When CuZn2Mn3O8 [P-1] is calculated with r2SCAN, the E_form is -1.76 eV/atom.

We ran r2SCAN+U on NaCr2F6 [P-1] and found that its mass density is 3.11 g cm⁻³ and its E_compound − E_competing phases is 33 meV per atom.

We ran r2SCAN+U+rVV10 on FeIrCl6 [Fdd2] and found that its volume per atom is 22.4 Å³ per atom.

We ran r2SCAN+D4 on CNSeI [P21] and found that its E_form is 0.48 eV/atom.

We ran r2SCAN on BaPa2O6 [R32] and found that its computed min. direct gap is 3.44 eV.

We ran r2SCAN on Y2HfWO8 [I-4] and found that its volume per atom is 12.4 Å³ per atom.

When Si(NH3)H4 [Cm] is calculated with r2SCAN+rVV10, the E_form is -0.14 eV/atom.

When Tl3Mo2Cl9 [R3m] is calculated with r2SCAN+U, the max. atomic moment is 2.07 μ_B and the saturation magnetic polarisation J_s is 0.00 T.

We ran r2SCAN+U on ScWO4 [P21/c] and found that its volume per atom is 11.7 Å³ per atom.

We ran r2SCAN on UNiOs [Imma] and found that its magnetic moment is 0.47 μ_B/atom.

When Ba3AlO [Pm-3m] is calculated with r2SCAN+rVV10, the mass density is 4.69 g cm⁻³, the E_compound − E_competing phases is 17 meV per atom, the E_coh is 3.90 eV/atom and the total density of states (TDOS) at E_F is 0.69 per eV per atom.

We ran r2SCAN+U on K3U4O13 [Cmcm] and found that its computed min. direct gap is 0.91 eV.